Computed values

crystal & symmetry & functional & plasma frequency [eV] & v$_{F}$,rms [×10⁵ m/s] & ρ·λ [×10⁻¹⁶ Ω m²] & ω$_{p}$,min [eV] & largest principal plasma frequency [eV] & ρ$_{0λ}$ along the best axis [×10⁻¹⁶ Ω m²] & expt. \\
\hline
MoPd$_{2}$Pt & I4/mmm, No. 139 & r2SCAN & 5.31 & 5.26 & 9.77 & 3.33 & 6.06 & 7.79 & - \\
NiIrSi2 & Pmc21 & r2SCAN & 3.69 & 4.70 & 17.7 & 2.57 & 4.20 & 12.8 & - \\
LaSeS & I4/mmm & r2SCAN & 5.07 & 12.2 & 24.1 & 0.61 & 6.19 & 16.3 & - \\
HfZrO & P3m1, No. 156 & r2SCAN & 4.24 & 6.72 & 18.8 & 3.53 & 5.39 & 12.8 & - \\
UPdGa & P-62m & r2SCAN & 1.43 & 1.22 & 34.2 & 1.38 & 1.46 & 34.2 & - \\
Au & R$\bar{3}$m, No. 166 & r2SCAN & 9.14 & 14.4 & 8.52 & 9.09 & 9.16 & 8.49 & Au (Fm-3m): plasma energy 8.83 eV (optical constants) \\
LaGaAl$_{2}$ & Cmcm, No. 63 & r2SCAN & 3.55 & 5.95 & 25.0 & 2.74 & 4.72 & 14.8 & - \\
LaCoSn$_{2}$Bi & P4/mmm, No. 123 & r2SCAN+rVV10 & 3.89 & 5.07 & 17.4 & 3.88 & 3.90 & 17.4 & - \\